Computed values

When panichiite (ammonium chlorostannate) is calculated with r2SCAN+rVV10, the K0 is 22 GPa. In the lab, it shows a bulk modulus of 13.6 GPa (single crystal, 292 K, from single-crystal elastic constants).
We ran r2SCAN on RuCa₂K₃O₆ (C2/m) and found that its cell volume per atom is 15 Å³/atom.
When GaZn₂ZrHf (Amm2) is calculated with r2SCAN, the occupation n_5d per Hf atom is 3.4, the occupied Hf 5d band center relative to the Fermi level is -1.95 eV, the occupation n_4d per Zr atom is 3.4, the occupied Zr 4d band center relative to the Fermi level is -1.73 eV, the occupation n_3d per Zn atom is 9.9 and the occupied Zn 3d band center relative to the Fermi level is -7.38 eV.
When NiTi(PO4)2 (R3) is calculated with r2SCAN+U, the C11 is 250 GPa, the C12 is 114 GPa, the C13 is 90.3 GPa, the C33 is 209 GPa, the C44 is 57.1 GPa and the C14 is -2.2 GPa.